With r2SCAN+rVV10, we obtain for orthorhombic Sr3ScP3 (space group Pnma, No. 62) (for T = 600 K) a median heat-carrier MFP of 9.8 nm, a median v_g (heat carriers) of 2.3 km/s and a median lifetime of heat-carrying phonons of 4.4 ps.
Calculations on ThB2O5 (space group C2/c) with r2SCAN yield an average phonon frequency of the Th atoms of 126 cm-1, an average phonon frequency of the B atoms of 905 cm-1 and an average phonon frequency of the O atoms of 477 cm-1.
With r2SCAN, we obtain for α-LiGaO2 (space group R-3m) a one-dimensional r.m.s. amplitude of vibration of lithium atoms at 0 K of 0.089 Å, a one-dimensional r.m.s. amplitude of vibration of gallium atoms at 0 K of 0.035 Å and a one-dimensional r.m.s. amplitude of vibration of oxygen atoms at 0 K of 0.051 Å.
Calculations on monoclinic calcium pyroniobate (for T = 300 K) with r2SCAN yield an a-axis lattice thermal conductivity of 3.1 W/(m K), a lattice thermal conductivity along the b axis of 2.4 W/(m K) and a lattice thermal conductivity along the c axis of 1.7 W/(m K).
Calculations on tetragonal Y4ZrN5 (space group I4/m, No. 87) with r2SCAN yield an a-axis resistivity at 300 K of 24 micro-ohm cm and a ρ (I ∥ c) at 300 K of 22 micro-ohm cm.
Calculations on orthorhombic Rb2Be2Si2O7 (space group Pnn2, No. 34) with r2SCAN yield a n (E ∥ a) of 1.555, a n (E ∥ b) of 1.538 and an index of refraction for c-polarized light of 1.555.
With r2SCAN, we obtain for tetragonal Na2Zn2O3 (space group P43212, No. 96) a one-dimensional r.m.s. amplitude of vibration of sodium atoms at 298 K of 0.117 Å, a one-dimensional r.m.s. amplitude of vibration of zinc atoms at 298 K of 0.089 Å and a one-dimensional r.m.s. amplitude of vibration of oxygen atoms at 298 K of 0.099 Å.
Calculations on monoclinic Na2ZnB6O11 (space group C2/c, No. 15) with r2SCAN yield a one-dimensional r.m.s. amplitude of vibration of sodium atoms at 0 K of 0.069 Å, a one-dimensional r.m.s. amplitude of vibration of zinc atoms at 0 K of 0.052 Å, a one-dimensional r.m.s. amplitude of vibration of boron atoms at 0 K of 0.054 Å and a one-dimensional r.m.s. amplitude of vibration of oxygen atoms at 0 K of 0.060 Å.